{"compound": "Ba3Pd3Cu", "space_group": "C2/m", "system": "(001) surface, 14.9 Å film", "method": "r²SCAN+SOC", "theoretical VBM–CBM gap [eV]": 0.0}
{"compound": "MnFeNi₂(112̄0)", "space_group": "No. 160", "system": "thickness t = 6.1 Å", "method": "HSE", "theoretical VBM–CBM gap [eV]": 0.0}